Calculated properties

Crystal, Symmetry, Case, Functional, Surface energy of the lowest termination of (010) at the Nb-rich limit [J/m²], Work function of the lowest termination of (010) at the Nb-rich limit [eV]
niobium palladium boride (NbPdB), No. 63, "face: (0 1 0), rich: Nb", r2SCAN, 1.91, 4.56